DFT results

## Hf2Sn2Se4Te3S, 2D slab
DFT (r2SCAN) results
remark: doubtful
work function Φ: 5.79 eV

## WMoS2Te2 (space group Pm), 2D slab, 1L
PBE+D3(BJ) results
work function Φ: 4.76 eV

## FeB-type manganese monoboride, (001) surface, 6.1 Å slab
DFT (r2SCAN) results
remark: doubtful
work function Φ: 4.60 eV

## ScVC2 (space group R-3m), (11-20) surface, 7.7 Å slab
WC results
work function Φ: 3.63 eV

## ZnSiAsSb (space group R3m), (11-20) surface, 6.1 Å film
DFT (PBE) results
work function Φ: 4.82 eV

## TiVO4 (space group Cmmm), (010) surface, 6.5 Å slab
AM05 results
work function Φ: 5.01 eV

## NbMnP (space group Pnma), (010) surface, 3.6 Å slab
DFT (LDA) results
work function Φ: 4.29 eV

## CdI2-type iron(II) bromide, 2D slab, number of layers: 3
r2SCAN+rVV10 results
work function Φ: 5.24 eV

## NiO, (001) film, about 8 Å thick
WC results
remark: not the ground state; doubtful
work function Φ: 4.44 eV

## Ga2TeSe, cadmium-for-gallium substitution (next to 1 Ga and 3 Te) in a sheet, Cd doping level: 12.5%
DFT (r2SCAN) results
remark: doubtful
work function Φ: 5.74 eV

## Co2HfSi2 (space group I4/mmm), (100) surface, 7.5 Å slab
optB86b-vdW results
work function Φ: 4.75 eV

## carbon, 2D slab
PW91 results
remark: doubtful
work function Φ: 4.38 eV